First-principles data

- Mo2C (molybdenum hemicarbide) (Pbcn), magnesium diffusion via vacancies, on the Mo site, paired with a V_Mo, axes a < c < b: RPBE on r²SCAN geometries (remark: the same calculation in r2SCAN missed its lab check) Q at fixed vacancy concentration 2.57 eV
- RuSi (ruthenium monosilicide) (Pm-3m), silver diffusion via vacancies, substitutional on the Ru site, paired with V_Ru: r2SCAN (remark: this method missed its lab check; may not be converged with the cell's size; an upper bound) Q at fixed vacancy concentration 3.52 eV